Task: estimate the TASK result for near-interfacial oxygen vacancy in the SiO₂/Si(111) system (2.5 Å from interface 2 in a-SiO₂, coordinated by 2 Si) (remark: one site in one model; shallow levels aren't counted).
Answer: stable charge across the gap of Si 0.00 e

Q: What does HISS give for a Si dangling bond (backed by three Si) with added H near the interface of HfO2 on Si(001) (0.6 Å into the Si from interface 1, the upper (001) face of Si against HfO2) (remark: one site in one model; shallow levels aren't counted; a lower structure may be missing)?
A: The stable charge across the gap of Si is 0.00 e.

Q: What does r²SCAN give for near-interfacial oxygen vacancy in the Si₄O₅N₂/Si(001) system (4.3 Å from interface 1 in a-Si₄O₅N₂, coordinated by 2 Si) (remark: one site in one model; shallow levels aren't counted)?
A: The stable charge across the gap of Si is 0.00 e.

Task: estimate the TASK result for near-interfacial nitrogen vacancy in the Si₂N₂O/Si(001) system (4.6 Å from interface 2 in a-Si₂N₂O, coordinated by 3 Si) (remark: one site in one model; shallow levels aren't counted).
Answer: stable charge across the gap of Si 1 e

Q: What does HISS give for a Si dangling bond (backed by two Si and one O) with added CH3 near the interface of HfO2/SiO2 on Si(001) (0.6 Å deep in Si, interface 1, top SiO₂/Si(001) interface) (remark: one site in one model; shallow levels aren't counted; a lower structure may be missing)?
A: The stable charge across the gap of Si is 0.00 e.

Task: estimate the r²SCAN result for interstitial H in the Si₃N₄/Si(001) interface region (depth 0.5 Å in Si (interface 1), bonded to 1 N in charge state +1 and to 2 Si in charge state -1) (remark: one site in one model; shallow levels aren't counted).
Answer: stable charge across the gap of Si 1 e